First-principles data

MoI3 [P63/mcm] by Boltzmann equation in r²SCAN+U+rVV10 (remark: without scattering by spins) => lattice thermal conductivity in its worst direction at 300 K by the Boltzmann equation in r2SCAN+U 0.48 W/(m K), ratio of the best direction's lattice thermal conductivity to the worst's at 300 K by the Boltzmann equation in r2SCAN+U 12.43, mean lattice thermal conductivity in r2SCAN+U with dispersion forces at 300 K 2.33 W/(m K)
rhombohedral O6VY3 [R-3] by Boltzmann equation in r²SCAN+U+rVV10 (remark: without scattering by spins) => lattice thermal conductivity in its worst direction at 300 K by the Boltzmann equation in r2SCAN+U 4.98 W/(m K), ratio of the best direction's lattice thermal conductivity to the worst's at 300 K by the Boltzmann equation in r2SCAN+U 1.08, mean lattice thermal conductivity at 300 K by the Boltzmann equation in r2SCAN+U 5.24 W/(m K), mean lattice thermal conductivity in r2SCAN+U with dispersion forces at 300 K in grains of 20 nm 2.68 W/(m K)